Calculated properties

Compound; System; Functional; Remark; Result
gas-phase reaction BH2(iBu) → BH + isobutane; -; PBE0-D3(BJ); not checked against measurements; "reaction enthalpy at 298 K 375.7 kJ mol⁻¹; ΔS_rxn at 298 K and 1 bar 123 J/(mol K)"
a 5-layer stack of BN in Ab Bc Cb Bc Cb stacking; sites lettered from the bottom, anions in capitals; r²SCAN+rVV10; not checked against measurements; "difference in mean electrostatic potential at the atomic sites (layer 5 minus layer 4, counted from the bottom) -26.2 mV; electron transfer into layer 5 from the underlying layer 4 0.17 ×10¹² cm⁻²"
amorphous TiO2 with 4.1 OH per nm²; "reaction O-H* + Ru(EtCp)2 → O-Ru(EtCp)* + EtCpH (Ru(EtCp)2 = bis(ethylcyclopentadienyl)ruthenium) at a full inhibitor layer of 3-hexyne (bound by hexyne + H* → C6H11*; 2.7 per nm²), less one molecule per cell,, 1.46 nm² cell, gas at 10 Pa"; transition-state theory on HSE06-D3(BJ)//r²SCAN+rVV10; "not checked against measurements; an unconfirmed saddle; one patch of a glass that a learned potential made; with estimated vibrations"; "Arrhenius activation energy of the reaction from the adsorbed state at 250 °C 2.49 eV; log10 k_fwd (k_fwd in s⁻¹, adsorbed reactant) at 250 °C -11.3; log10 of the back-reaction rate constant in s⁻¹ at 250 °C 1.6; log10 of the reaction probability per surface collision at 250 °C -19.3"
the reaction NH3* → NH2* + H* on Mo(110) precovered with 10.7 O per nm²; 1.12 nm² cell; harmonic transition-state theory on optB88-vdW//rev-vdW-DF2; "the same calculation in rev-vdW-DF2 missed its lab check on clean surfaces' barriers; the layer has a lower arrangement that the search missed; the barrier may be too high, as the path starts above the reactants' lowest state; any barrier to entering the layer is left out"; log₁₀ of the reaction probability per gas-surface collision at 300 °C, without blocking by the layer -2.2
gaseous AlCl3(py); name: trichloro(pyridine)aluminium; ωB97M-V without VV10//ωB97X-D3(BJ); -; μ_tot 8.90 D
amorphous SiO2 surface with an OH density of 4.1 nm⁻²; reaction OH* + pyrrole → NC4H4* + H2O, 1.45 nm² periodic slab model; ωB97M-V//r²SCAN+rVV10; "r2SCAN+rVV10 missed its lab check on barriers; an approximate top, which may be no true saddle; one patch of a glass that a learned potential made; the slab has a lower form"; transition-state level, with the zero of energy at the separated reactants 0.90 eV
clean TiN(100) vs. amorphous Si3N4 (4.3 NH2/nm², 4.3 NH/nm²); "initial uptake of RuO4 after the inhibitor butylamine (100 Pa; a full layer wherever it stays), precursor partial pressure 10 Pa"; transition-state theory on optB88-vdW//r²SCAN+rVV10 (no better than guessing on published processes); "r2SCAN+rVV10 missed its lab check on sticking probabilities; first steps on ideal surfaces, not a film's selectivity; one patch of a glass that a learned potential made; the slab has a lower form; this approach missed its lab check on selectivity; uptake on Si3N4 may be too low; uptake on TiN(100) is rough"; "log10 of the uptake rate ratio, TiN(100) versus Si3N4, 150 °C 0.4; log10 of the uptake rate ratio, TiN(100) versus Si3N4, 250 °C 1.0"
gas-phase reaction MoH2Cp2 + SiCl(OSiH3)3 → MoH2CpCl + Si(OSiH3)3(cyclo[CHCHCHCHCH]); "second reactant: a molecular model of a chloride; surface modeled: silica"; PW6B95-D3(BJ)//ωB97X-D3(BJ); "not checked against measurements; the saddle lies below the separated products"; Δ‡H at 298 K (singlet PES, referenced to separated reactants) 172.9 kJ mol⁻¹